| crystal | space group | system | functional | remark | result |
|---|---|---|---|---|---|
| rhombohedral NbBiLi2O6 | R-3 | - | DFT (PBE) | - | lattice constant a 5.266 Å; lattice constant c 14.46 Å; density 5.905 g/cm³; mean distance to the nearest neighbour 1.988 Å; shortest distance from Bi to its first shell of neighbours 2.136 Å; longest distance from Bi to its first shell of neighbours 2.136 Å |
| monoclinic CuAgLiTe2 | C2/m | - | DFT (PBEsol) | - | formation energy -0.05 eV/atom |
| cubic cesium tin bromide | Pm-3m | +2.4% biaxial strain in the (001) plane | GW (G0W0 from PBE) | - | computed smallest direct gap 1.110 eV |
| monoclinic ordered WS0.75Se1.25 | Cm | -1.5% biaxial strain in the (100) plane | DFT-LDA | doubtful | mean electron effective mass 0.43 m_e |